Relaxed structures from a DFT study of interstitial H near the interface of Al2SiO5 on GaN(0001)

They can include metastable forms and reference structures, such as a clean host or a free molecule. Learned potentials proposed many of the starting structures, and made any amorphous part.

A periodic cell (Al30Ga75H5N75O76Si15, net moment 1 μB), relaxed in r2SCAN:
276
Lattice="11.4785 0 0 -0.4415 11.47 0 0.5053 -0.5656 23.5528" pbc="T T T"
N 3.585 0.936 0.013
N 0.465 1.673 0.045
N 10.276 7.856 0.043
N 7.235 8.622 0.027
N 0.991 10.146 0.023
N 2.699 3.971 0.066
N 8.074 5.565 0.063
N 9.378 10.883 0.062
Ga 8.454 0.732 0.498
Ga 5.381 1.509 0.487
Ga 3.635 7.545 0.546
Ga 7.57 3.751 0.557
Ga 4.504 4.533 0.579
Ga 1.416 5.301 0.624
Ga 9.874 6.017 0.607
Ga 6.697 6.841 0.621
Ga 0.579 8.341 0.646
Ga 5.846 9.847 0.562
Ga 2.811 10.569 0.591
Ga 2.241 2.202 0.681
Ga 10.687 3.011 0.65
Ga 8.935 9.092 0.716
Ga -0.334 11.389 0.711
N 8.471 0.695 2.474
N 5.397 1.457 2.464
N 7.597 3.751 2.513
N 4.511 4.508 2.543
N 3.616 7.568 2.53
N 5.847 9.889 2.522
N 2.756 10.625 2.547
N 2.292 2.2 2.603
N 10.69 2.987 2.59
N 1.427 5.301 2.571
N 9.827 6.046 2.561
N 6.724 6.819 2.574
N 0.562 8.339 2.578
N 8.948 9.106 2.63
N -0.345 11.384 2.626
Ga 6.715 0.196 3.165
Ga 3.646 0.933 3.191
Ga 0.53 1.706 3.248
Ga 8.91 2.474 3.174
Ga 5.833 3.236 3.162
Ga 2.751 4.004 3.193
Ga 11.143 4.775 3.215
Ga 8.048 5.536 3.182
Ga 4.949 6.297 3.173
Ga 1.883 7.068 3.231
Ga 10.275 7.823 3.231
Ga 7.158 8.602 3.206
Ga 4.08 9.349 3.177
Ga 1.004 10.12 3.234
Ga 9.351 10.903 3.224
N 6.723 0.185 5.128
N 3.635 0.934 5.15
N 8.928 2.468 5.131
N 5.837 3.235 5.121
N 8.053 5.531 5.14
N 4.952 6.295 5.131
N 4.076 9.354 5.14
N 0.542 1.697 5.193
N 2.746 3.994 5.152
N 11.148 4.765 5.162
N 1.872 7.066 5.177
N 10.273 7.832 5.179
N 7.162 8.598 5.158
N 0.992 10.122 5.183
N 9.369 10.892 5.17
Ga 11.578 -0.088 5.831
Ga 8.486 0.692 5.79
Ga 5.395 1.457 5.774
Ga 2.315 2.212 5.807
Ga 10.692 2.981 5.786
Ga 7.603 3.743 5.764
Ga 4.514 4.514 5.769
Ga 1.436 5.277 5.797
Ga 9.822 6.042 5.783
Ga 6.714 6.805 5.769
Ga 3.646 7.572 5.795
Ga 0.56 8.344 5.831
Ga 8.929 9.102 5.799
Ga 5.833 9.87 5.788
Ga 2.759 10.622 5.817
N 8.501 0.686 7.745
N 5.385 1.461 7.727
N 10.704 2.979 7.741
N 7.608 3.74 7.725
N 4.507 4.515 7.727
N 9.835 6.042 7.734
N 6.709 6.799 7.725
N 3.649 7.566 7.746
N 5.83 9.866 7.749
N 11.571 -0.098 7.802
N 2.308 2.204 7.782
N 1.442 5.279 7.752
N 0.574 8.356 7.792
N 8.934 9.092 7.76
N 2.75 10.613 7.788
Ga 6.72 0.194 8.34
Ga 5.827 3.248 8.348
Ga 8.055 5.54 8.315
Ga 3.641 0.919 8.404
Ga 0.528 1.695 8.395
Ga 8.942 2.473 8.364
Ga 2.757 4.002 8.386
Ga 11.158 4.76 8.358
Ga 4.949 6.286 8.394
Ga 1.899 7.061 8.399
Ga 10.281 7.828 8.375
Ga 7.158 8.579 8.368
Ga 4.072 9.329 8.43
Ga 9.354 10.866 8.428
Ga 0.995 10.137 8.479
N 6.715 0.221 10.272
N 8.956 2.486 10.333
N 5.823 3.261 10.305
N 11.177 4.755 10.322
N 8.076 5.555 10.26
N 1.918 7.053 10.349
N 10.32 7.814 10.327
N 7.147 8.559 10.319
N 3.637 0.906 10.385
N 0.507 1.687 10.372
N 2.752 3.998 10.368
N 4.946 6.261 10.364
N 4.075 9.294 10.393
N 9.313 10.849 10.42
N 0.985 10.164 10.514
Ga 7.608 3.785 10.83
Ga 5.399 1.462 10.911
Ga 2.292 2.197 10.884
Ga 9.842 6.039 10.852
Ga 6.714 6.775 10.905
Ga 5.849 9.882 10.894
Ga 8.445 0.711 10.951
Ga 10.703 3.002 10.973
Ga 4.512 4.505 11.011
Ga 1.448 5.294 10.952
Ga 0.6 8.319 10.959
Ga 8.914 9.014 11.019
Ga 11.488 -0.07 11.061
Ga 3.664 7.522 11.134
Ga 2.822 10.586 11.124
H 8.97 8.633 12.503
O 5.981 10.313 12.62
O 7.59 3.825 12.689
O 9.797 5.678 12.719
O 6.757 6.348 12.727
O 8.325 1.085 12.83
O 5.43 1.818 12.781
O 2.237 2.112 12.762
O 1.013 8.165 12.797
O 11.069 0.385 12.925
O 11.1 3.17 12.897
O 4.215 4.217 12.92
O 1.22 5.464 12.876
O 3.628 7.074 12.945
O 3.298 10.427 12.907
Al 7.089 2.259 13.369
Al 0.608 1.786 13.514
Al 11.171 4.846 13.47
Al 8.192 5.416 13.473
Al 3.86 2.202 13.604
Al 2.132 6.738 13.761
Al 9.485 0.211 13.892
O 8.107 10.122 14.032
Si 6.42 10.095 14.111
Si 0.545 8.84 14.204
Al 6.379 7.088 14.287
Si 4.194 4.747 14.442
O 1.308 10.234 14.448
Si 2.857 10.794 14.393
O 10.482 8.913 14.451
O 8.124 7.081 14.605
O 3.449 0.89 14.67
O 5.913 8.662 14.673
O 8.61 4.544 14.944
Al 8.831 8.68 14.851
O 7.002 2.44 15.033
O 5.602 5.514 15.01
O 4.033 3.26 15.134
O 2.964 5.574 15.119
O 1.132 7.562 15.116
O 6.42 -0.257 15.16
O 0.767 1.732 15.192
O 11.145 5.258 15.245
O 9.673 0.795 15.475
H 6.022 5.028 15.819
O 3.516 10.272 15.866
Si 9.718 4.785 16.013
O 8.63 9.279 16.426
Si 6.577 2.457 16.528
Al 11.538 6.771 16.453
Al 0.998 0.795 16.56
Al 5.56 -0.356 16.654
O 5.226 1.55 16.835
Al 3.519 2.424 16.766
O 10.074 3.38 16.801
O 1.76 3.531 16.917
O 9.677 6.139 16.948
O 0.712 10.558 16.87
Al 9.442 1.449 17.011
O 6.426 3.991 17.044
Al 2.746 5.081 16.989
O 2.616 0.98 17.312
O 1.432 6.202 17.43
O 11.116 8.15 17.441
Al 2.612 10.649 17.412
O 7.704 1.7 17.482
Al 11.692 3.247 17.642
O 3.866 6.634 17.673
O 6.685 6.778 17.668
O 6.494 10.176 17.739
O 3.945 3.909 17.768
Si 8.107 9.747 17.827
O 11.276 1.41 17.855
Si 0.34 9.436 17.997
O 9.297 -0.221 18.238
Al 8.41 6.76 18.225
O 1.98 9.08 18.226
O 4.169 10.84 18.225
Si 5.306 6.932 18.496
Al 2.388 7.352 18.458
Al 5.512 4.121 18.575
O 8.376 8.471 18.808
O 11.293 4.132 19.077
Al 10.696 0.2 19.246
O 8.792 5.301 19.232
O 4.963 8.339 19.222
Al 5.414 10.099 19.215
O 11.172 10.231 19.205
O 9.17 2.54 19.331
Al 7.529 1.757 19.366
O 5.374 5.623 19.519
O 6.21 2.87 19.553
Si 9.751 4.084 19.608
O 7.055 0.117 19.96
O 2.057 6.962 20.053
O 10.665 0.929 20.901
O 5.337 10.034 21.069
O 10.121 3.798 21.233
O 1.728 -0.369 21.274
O 7.678 2.041 21.291
O 1.418 2.575 21.284
O 2.324 4.736 21.299
O 9.378 7.325 21.266
O 6.346 7.524 21.323
O 2.924 9.057 21.343
O 8.029 9.876 21.309
O 4.626 2.653 21.365
O 0.242 6.014 21.442
O 0.234 8.645 21.427
Si 6.249 2.973 21.524
O 6.701 4.512 21.467
Al 5.671 5.903 21.513
Si 2.431 6.362 21.495
O 4.056 6.698 21.483
Si 6.742 10.817 21.466
Al 9.438 2.151 21.569
Al 0.456 4.239 21.575
Al 4.599 8.458 21.552
Al 0.828 1 21.745
Al 7.925 8.161 21.683
Al 3.054 3.214 21.775
Si 10.861 7.319 21.838
Si 1.512 9.598 21.803
H 4.039 0.362 22.545
H 8.539 5.013 22.595
H 9.89 10.241 22.596
N 7.174 -0.321 23.231
N 9.46 1.945 23.438
N 6.316 2.711 23.395
N 2.311 6.531 23.354
N 11.687 4.174 23.501
N 5.474 5.733 23.516
N 4.625 8.749 23.492

A periodic cell (Al30Ga75H5N75O76Si15, charge -1), relaxed in r2SCAN:
276
Lattice="11.4785 0 0 -0.4415 11.47 0 0.5053 -0.5656 23.5528" pbc="T T T"
N 3.604 0.915 0.029
N 0.495 1.662 0.04
N 8.114 5.56 0.049
N 2.739 3.955 0.082
N 10.305 7.856 0.068
N 1.005 10.135 0.051
N 9.392 10.889 0.052
Ga 8.469 0.762 0.432
Ga 5.394 1.502 0.507
Ga 7.605 3.734 0.505
Ga 3.667 7.51 0.538
Ga 5.868 9.831 0.541
Ga 10.709 2.998 0.619
Ga 4.557 4.495 0.561
Ga 1.46 5.29 0.631
Ga 9.903 6.013 0.601
Ga 6.735 6.842 0.591
Ga 2.84 10.538 0.58
Ga 2.261 2.187 0.671
Ga 0.61 8.329 0.663
Ga 8.94 9.095 0.686
Ga -0.32 11.388 0.7
N 8.483 0.7 2.444
N 5.404 1.449 2.489
N 7.615 3.745 2.494
N 4.533 4.495 2.546
N 3.637 7.552 2.54
N 5.862 9.878 2.52
N 2.309 2.19 2.603
N 10.707 2.98 2.576
N 1.449 5.289 2.583
N 9.843 6.041 2.561
N 6.745 6.813 2.562
N 0.579 8.331 2.596
N 8.958 9.105 2.615
N 2.774 10.614 2.551
N -0.333 11.38 2.622
Ga 6.731 0.187 3.142
Ga 8.924 2.471 3.144
Ga 3.654 0.921 3.188
Ga 0.544 1.702 3.229
Ga 5.854 3.231 3.152
Ga 2.775 3.991 3.182
Ga 11.16 4.766 3.196
Ga 8.06 5.526 3.161
Ga 4.97 6.284 3.158
Ga 1.905 7.059 3.227
Ga 10.284 7.822 3.213
Ga 7.17 8.595 3.185
Ga 4.097 9.335 3.165
Ga 1.018 10.118 3.222
Ga 9.357 10.907 3.191
N 6.725 0.179 5.115
N 8.93 2.466 5.11
N 5.84 3.232 5.122
N 2.756 3.987 5.146
N 11.154 4.761 5.146
N 8.053 5.525 5.13
N 4.958 6.29 5.129
N 7.161 8.592 5.143
N 4.079 9.347 5.14
N 9.371 10.897 5.145
N 3.633 0.93 5.151
N 0.551 1.698 5.178
N 1.883 7.062 5.175
N 10.275 7.83 5.165
N 0.997 10.124 5.173
Ga 11.581 -0.085 5.807
Ga 8.485 0.691 5.766
Ga 5.396 1.45 5.76
Ga 2.318 2.212 5.808
Ga 10.696 2.975 5.758
Ga 7.606 3.736 5.75
Ga 4.516 4.514 5.768
Ga 1.445 5.271 5.778
Ga 9.825 6.035 5.758
Ga 6.716 6.801 5.759
Ga 3.653 7.565 5.799
Ga 0.568 8.343 5.808
Ga 8.928 9.106 5.763
Ga 5.835 9.865 5.776
Ga 2.764 10.618 5.81
N 8.487 0.686 7.717
N 5.37 1.453 7.712
N 10.699 2.971 7.705
N 7.596 3.726 7.715
N 4.494 4.521 7.731
N 1.442 5.278 7.722
N 9.83 6.032 7.707
N 6.704 6.801 7.721
N 8.922 9.104 7.714
N 5.823 9.863 7.738
N 11.571 -0.087 7.772
N 2.303 2.212 7.783
N 3.643 7.559 7.757
N 0.574 8.36 7.76
N 2.75 10.615 7.778
Ga 6.708 0.192 8.329
Ga 8.95 2.463 8.341
Ga 5.801 3.237 8.33
Ga 11.169 4.745 8.327
Ga 8.047 5.53 8.29
Ga 10.269 7.839 8.31
Ga 3.627 0.922 8.412
Ga 0.518 1.703 8.396
Ga 2.739 4.015 8.411
Ga 4.948 6.285 8.418
Ga 1.877 7.051 8.4
Ga 7.16 8.587 8.356
Ga 4.065 9.328 8.431
Ga 9.352 10.875 8.39
Ga 0.989 10.143 8.456
N 8.06 5.522 10.236
N 10.279 7.839 10.231
N 6.691 0.22 10.256
N 8.961 2.472 10.302
N 5.772 3.246 10.28
N 11.188 4.733 10.258
N 1.859 7.049 10.336
N 7.155 8.575 10.307
N 3.608 0.915 10.388
N 0.484 1.711 10.36
N 2.714 4.025 10.385
N 4.952 6.267 10.405
N 4.059 9.297 10.39
N 9.311 10.875 10.351
N 0.971 10.185 10.459
Ga 7.57 3.721 10.725
Ga 9.879 6.049 10.725
Ga 8.433 0.7 10.922
Ga 5.372 1.45 10.93
Ga 2.26 2.217 10.909
Ga 6.739 6.793 10.891
Ga 0.539 8.343 10.919
Ga 5.834 9.879 10.905
Ga 11.479 -0.052 11.036
Ga 10.694 3.032 11.025
Ga 4.474 4.502 11.044
Ga 8.93 9.047 10.994
Ga 1.387 5.308 11.063
Ga 3.595 7.524 11.125
Ga 2.793 10.587 11.135
O 9.865 5.703 12.523
H 9.146 8.89 12.494
O 7.555 3.698 12.603
O 6.064 10.323 12.614
O 7.089 6.513 12.728
O 0.709 8.264 12.719
O 8.299 1.001 12.797
O 5.41 1.781 12.795
O 2.173 2.119 12.769
O 11.053 0.365 12.877
O 11.02 3.183 12.943
O 4.164 4.156 12.912
O 3.459 7.065 12.88
O 3.289 10.426 12.902
O 1.087 5.44 12.953
Al 8.269 5.223 13.089
Al 7.068 2.155 13.414
Al 0.542 1.794 13.562
Al 3.82 2.233 13.617
Al 10.977 4.857 13.746
Al 9.469 0.107 13.835
Al 2.145 6.553 13.889
Si 6.406 10.018 14.125
O 8.098 9.996 14.148
Si 0.497 8.833 14.197
Al 6.417 7.018 14.31
O 1.261 10.237 14.408
Si 2.804 10.8 14.392
Si 4.335 4.732 14.452
O 3.392 0.898 14.638
O 9.132 4.882 14.583
O 5.846 8.581 14.571
O 5.674 5.527 14.75
O 10.47 8.827 14.685
O 7.107 2.495 15.061
O 4.125 3.24 15.136
O 3.085 5.561 15.133
O 8.066 7.173 15.091
O 1.207 7.595 15.06
O 6.416 -0.349 15.189
O 0.708 1.715 15.236
Al 8.868 8.822 15.261
O 9.629 0.676 15.388
O 11.506 5.253 15.471
Si 8.638 5.741 15.863
O 3.478 10.292 15.858
H 7.523 5.1 16.482
Al 0.148 6.791 16.453
Si 6.62 2.374 16.564
O 9.969 3.304 16.552
Al 5.535 -0.385 16.688
Al 0.903 0.868 16.694
O 1.84 3.608 16.719
O 5.249 1.47 16.8
Al 9.543 1.669 16.759
Al 3.455 2.481 16.76
Al 11.556 3.931 16.835
O 8.729 9.494 16.797
O 0.75 10.589 16.885
Al 2.837 5.108 17.01
O 9.615 6.434 16.956
O 6.42 3.799 17.228
O 2.58 1.042 17.341
O 7.791 1.564 17.444
O 1.545 6.266 17.431
Al 2.567 10.71 17.398
O 11.223 8.154 17.464
O 3.941 6.633 17.709
O 11.009 1.122 17.795
O 3.925 3.869 17.866
O 6.72 6.861 17.871
O 6.41 10.072 17.886
Si 0.374 9.467 18.019
Si 8.027 9.774 18.187
O 4.107 10.833 18.24
O 2.015 9.129 18.279
Al 8.435 6.791 18.431
Al 2.46 7.405 18.469
O 11.266 4.256 18.597
Si 5.31 6.898 18.621
Al 5.505 3.994 18.67
O 8.992 -0.291 18.881
O 8.323 8.446 19.111
O 11.144 10.214 19.219
Al 10.625 0.173 19.254
Al 7.64 1.572 19.306
O 8.85 5.295 19.266
Al 5.277 10.106 19.311
O 9.19 2.545 19.428
Si 9.886 4.073 19.393
O 4.85 8.287 19.389
O 6.322 2.765 19.636
O 5.369 5.537 19.592
O 6.767 0.136 20.044
O 2.121 6.939 20.046
O 10.747 0.922 20.914
O 10.367 3.813 21.043
O 5.289 9.974 21.178
O 1.821 -0.382 21.301
O 7.756 1.897 21.34
O 1.498 2.561 21.32
O 2.359 4.726 21.335
O 9.421 7.295 21.307
O 6.381 7.446 21.323
Al 9.523 2.206 21.407
O 4.675 2.658 21.37
Si 6.336 2.891 21.436
O 2.916 8.947 21.418
O 7.967 9.922 21.36
O 6.775 4.445 21.501
Al 5.709 5.82 21.516
O 0.37 6.057 21.506
Si 2.43 6.361 21.507
O 4.078 6.622 21.549
Al 4.618 8.365 21.524
O 0.227 8.674 21.453
Si 6.663 10.84 21.506
Al 0.548 4.239 21.612
Al 7.945 8.178 21.578
Al 0.882 0.986 21.717
Al 3.113 3.206 21.779
Si 1.534 9.581 21.827
Si 10.905 7.324 21.863
H 4.065 0.347 22.56
H 8.572 5.02 22.58
H 9.918 10.252 22.585
N 7.162 -0.334 23.286
N 9.511 1.975 23.372
N 6.355 2.67 23.399
N 2.341 6.517 23.4
N 11.723 4.174 23.521
N 5.518 5.697 23.535
N 7.76 8.053 23.542
N 4.647 8.708 23.514

A periodic cell (Al30Ga75H5N75O76Si15, charge +1), relaxed in HSE06:
276
Lattice="11.4785 0 0 -0.4415 11.47 0 0.5053 -0.5656 23.5528" pbc="T T T"
N 3.628 0.881 0.038
N 9.002 2.412 0.028
N 10.315 7.78 0.043
N 1.023 10.073 0.038
N 0.527 1.604 0.067
N 2.76 3.912 0.069
N 8.119 5.495 0.062
N 7.284 8.572 0.072
N 9.418 10.822 0.106
Ga 5.418 1.461 0.505
Ga 3.695 7.493 0.547
Ga 8.48 0.634 0.581
Ga 7.62 3.691 0.587
Ga 4.56 4.476 0.562
Ga 1.471 5.235 0.621
Ga 9.923 5.951 0.61
Ga 6.757 6.791 0.635
Ga 0.614 8.273 0.639
Ga 5.879 9.789 0.583
Ga 2.842 10.513 0.6
Ga 2.291 2.15 0.696
Ga 10.757 2.935 0.698
Ga 8.992 9.028 0.734
Ga -0.292 11.327 0.73
N 8.491 0.646 2.534
N 5.424 1.429 2.482
N 7.623 3.716 2.536
N 4.544 4.475 2.533
N 3.649 7.529 2.525
N 5.869 9.855 2.541
N 2.321 2.169 2.618
N 10.726 2.945 2.627
N 1.459 5.265 2.571
N 9.855 6.006 2.568
N 6.753 6.782 2.583
N 0.589 8.298 2.575
N 8.981 9.068 2.649
N 2.781 10.591 2.558
N -0.317 11.348 2.646
Ga 6.728 0.162 3.193
Ga 3.668 0.901 3.201
Ga 8.938 2.439 3.192
Ga 5.856 3.209 3.176
Ga 2.783 3.974 3.192
Ga 11.174 4.742 3.221
Ga 8.077 5.503 3.194
Ga 4.976 6.261 3.175
Ga 1.91 7.034 3.226
Ga 10.305 7.784 3.236
Ga 7.185 8.572 3.209
Ga 4.101 9.314 3.182
Ga 1.028 10.082 3.24
Ga 9.383 10.863 3.247
Ga 0.564 1.667 3.271
N 6.727 0.179 5.147
N 8.934 2.459 5.143
N 5.843 3.228 5.129
N 2.757 3.985 5.15
N 8.062 5.521 5.146
N 4.957 6.285 5.13
N 4.081 9.345 5.144
N 3.643 0.926 5.158
N 0.553 1.687 5.211
N 11.156 4.756 5.164
N 1.881 7.057 5.17
N 10.283 7.823 5.182
N 7.169 8.592 5.159
N 1 10.113 5.188
N 9.379 10.886 5.186
Ga 11.586 -0.096 5.842
Ga 8.493 0.687 5.803
Ga 5.398 1.455 5.785
Ga 2.324 2.208 5.817
Ga 10.698 2.974 5.792
Ga 7.608 3.735 5.77
Ga 4.518 4.508 5.775
Ga 1.444 5.27 5.791
Ga 9.83 6.035 5.783
Ga 6.719 6.799 5.763
Ga 3.65 7.564 5.795
Ga 0.569 8.336 5.83
Ga 8.937 9.097 5.796
Ga 5.837 9.863 5.792
Ga 2.765 10.617 5.82
N 5.375 1.482 7.729
N 10.687 2.996 7.742
N 7.594 3.75 7.721
N 4.492 4.528 7.727
N 1.428 5.295 7.735
N 9.825 6.061 7.726
N 6.698 6.818 7.711
N 3.631 7.581 7.743
N 8.924 9.119 7.749
N 5.819 9.888 7.746
N 11.559 -0.078 7.808
N 8.491 0.708 7.753
N 2.3 2.224 7.787
N 0.565 8.376 7.785
N 2.742 10.637 7.786
Ga 6.708 0.22 8.344
Ga 8.04 5.552 8.299
Ga 7.15 8.6 8.35
Ga 3.635 0.945 8.412
Ga 0.513 1.72 8.393
Ga 8.927 2.497 8.382
Ga 5.815 3.268 8.358
Ga 2.735 4.031 8.393
Ga 11.148 4.78 8.352
Ga 4.937 6.302 8.383
Ga 1.876 7.07 8.396
Ga 10.266 7.855 8.356
Ga 4.059 9.348 8.419
Ga 9.338 10.892 8.434
Ga 0.986 10.161 8.472
N 8.045 5.585 10.225
N 6.687 0.27 10.269
N 8.924 2.535 10.349
N 5.795 3.305 10.306
N 11.14 4.798 10.299
N 4.92 6.299 10.339
N 1.859 7.08 10.337
N 10.28 7.878 10.297
N 7.129 8.606 10.29
N 3.624 0.959 10.386
N 0.476 1.74 10.36
N 2.696 4.054 10.363
N 4.048 9.336 10.377
N 9.279 10.906 10.427
N 0.963 10.219 10.493
Ga 9.81 6.094 10.804
Ga 5.389 1.514 10.944
Ga 2.263 2.246 10.87
Ga 7.572 3.837 10.857
Ga 6.694 6.82 10.866
Ga 0.558 8.371 10.931
Ga 5.826 9.919 10.869
Ga 11.463 -0.01 11.042
Ga 8.401 0.77 10.979
Ga 10.675 3.062 10.984
Ga 4.466 4.55 11.002
Ga 1.375 5.334 11.015
Ga 8.881 9.065 11
Ga 3.615 7.554 11.079
Ga 2.802 10.637 11.113
H 8.969 8.721 12.518
O 9.745 5.842 12.639
O 6.068 10.364 12.575
O 2.199 2.147 12.733
O 7.526 3.923 12.717
O 6.833 6.523 12.669
O 5.433 1.903 12.807
O 0.915 8.277 12.76
O 11.038 0.47 12.896
O 8.275 1.189 12.861
O 11.06 3.256 12.89
O 4.103 4.247 12.861
O 1.037 5.541 12.93
O 3.523 7.116 12.856
O 3.306 10.524 12.892
Al 8.176 5.514 13.443
Al 0.576 1.88 13.497
Al 7.057 2.374 13.485
Al 3.829 2.328 13.56
Al 10.934 4.92 13.589
Al 2.092 6.752 13.737
Al 9.469 0.319 13.87
Si 6.424 10.175 14.088
O 8.126 10.216 14.097
Si 0.551 8.968 14.169
Al 6.308 7.111 14.274
Si 4.216 4.856 14.383
O 1.275 10.39 14.385
Si 2.849 10.909 14.367
O 9.133 4.548 14.646
O 8.1 7.052 14.644
O 5.974 8.735 14.631
O 10.503 8.944 14.559
O 3.452 1.003 14.653
Al 8.811 8.683 14.717
O 5.517 5.658 14.795
O 6.38 -0.15 15.084
O 4.034 3.344 15.055
O 2.917 5.63 15.068
O 1.28 7.757 15.074
O 0.76 1.804 15.174
O 7.041 2.708 15.158
O 9.675 0.877 15.445
O 11.169 5.547 15.447
O 3.495 10.359 15.829
Si 9.729 4.906 16.08
Al 0.324 6.968 16.378
O 8.46 8.976 16.438
Al 1.034 0.795 16.488
Al 5.53 -0.234 16.601
Al 3.534 2.461 16.629
Si 6.606 2.593 16.668
O 5.255 1.64 16.821
O 10.1 3.461 16.803
O 1.812 3.614 16.884
Al 2.783 5.174 16.912
O 0.755 10.557 16.854
Al 9.486 1.528 16.982
O 9.218 6.059 17.052
O 2.639 1.019 17.241
O 6.492 7.049 17.339
O 6.531 4.006 17.442
Al 8.184 7.42 17.436
O 11.081 8.186 17.396
Al 2.609 10.675 17.404
O 7.752 1.723 17.506
Al 0.276 3.249 17.547
O 4.001 3.996 17.542
H 4.97 4.179 17.538
O 1.498 6.295 17.456
O 6.454 10.339 17.618
O 11.339 1.427 17.751
O 3.858 6.628 17.819
Si 8.034 9.896 17.751
Si 0.315 9.474 18.004
O 9.349 -0.209 18.051
O 4.164 10.867 18.206
O 1.942 9.087 18.279
Si 5.348 6.988 18.446
Al 2.408 7.371 18.579
O 8.186 8.652 18.768
O 11.337 3.956 19.083
Al 10.65 0.339 19.217
Al 6.843 4.37 19.19
O 5.015 8.375 19.246
Al 5.427 10.127 19.19
O 11.114 10.324 19.152
O 9.443 2.028 19.287
O 8.596 4.515 19.331
Al 7.658 1.551 19.369
O 5.793 5.788 19.492
Si 9.865 3.646 19.643
O 6.4 2.708 19.689
O 7.14 -0.038 19.938
O 2.008 6.883 20.137
O 10.753 0.757 21.02
O 5.331 10.05 21.104
O 1.819 -0.474 21.291
O 7.815 1.857 21.347
O 1.505 2.482 21.308
O 10.231 3.474 21.254
O 6.697 4.423 21.32
O 2.361 4.67 21.339
O 9.379 7.286 21.269
O 4.688 2.523 21.394
O 11.587 5.842 21.432
O 4.137 6.619 21.414
O 6.371 7.552 21.418
O 0.268 8.539 21.437
O 2.954 8.922 21.38
O 8.078 9.853 21.399
Si 6.316 2.822 21.493
Al 5.758 5.903 21.52
Si 2.536 6.29 21.522
Al 4.659 8.429 21.549
Si 6.768 10.753 21.51
Al 0.507 4.128 21.609
Al 7.969 8.143 21.728
Al 0.927 0.896 21.761
Al 9.538 1.9 21.752
Al 3.128 3.139 21.771
Si 10.868 7.213 21.824
Si 1.546 9.492 21.817
H 4.083 0.315 22.572
H 8.602 4.944 22.596
H 9.912 10.205 22.64
N 7.204 -0.382 23.283
N 2.371 6.466 23.349
N 6.388 2.658 23.376
N 11.735 4.093 23.535
N 5.544 5.675 23.495
N 4.66 8.697 23.507
